Calculated properties

* (010)-oriented Pb6S5Te surface in C2/m, #12, 12.8 Å film: r2SCAN meta-GGA E_surf 0.32 J m-2
* Ti2Ni in Fd-3m: HSE03 N(E) within ~0.4 eV of EF 0.733 states/eV per atom
* ScTeI in P3m1, #156, isolated sheet, 2 layers: DFT-LDA (remark: doubtful) conduction band minimum below the vacuum level 4.08 eV
* Ba6HfZr3O14 in Amm2: MACE-MPA-0 (machine-learned potential) average volume per atom 16.6 Å^3/atom
* TaTiVO6 in P42nm, #102, neutral Ti_V center, 36-atom cell: PBEsol+U total magnetization of the cell 7 μ_B, maximum spin magnetic moment on a single atom 2.194 μ_B
* Cr3Mn2Ta in Amm2, #38: r2SCAN meta-GGA average volume per atom 12.2 Å^3/atom
* ZrAuCuNi3 in R3m: r2SCAN meta-GGA average volume per atom 13.2 Å^3/atom
* Au2Sc2Ba2Te3Se3 in Pm, #6: N12-SX (remark: doubtful: it includes the strain energy of another functional's geometry) energy relative to the composition-weighted average of BaScAuTe3 and BaScAuSe3 in their P21/m forms 55.23 meV atom⁻¹
* GaCaLiF6 in P312, #149: r2SCAN meta-GGA average volume per atom 12.1 Å^3/atom
* (100)-oriented RuHfSi surface in Pnma, #62, 15.9 Å film: HSE06 hybrid DFT N(E) within ~0.2 eV of EF 0.341 states/eV per atom
* ScNbGe in P4/nmm, (001) surface, 7.4 Å film: DFT (PBEsol) theoretical electronic band gap 0.00 eV
* ZrAuIn in P63mc, (11-20) surface, 4.6 Å film: r2SCAN meta-GGA mean distance to the closest neighbouring atom 2.864 angstrom, slab thickness between the outermost nuclei 3.158 angstrom, shortest interatomic distance d_min 2.852 angstrom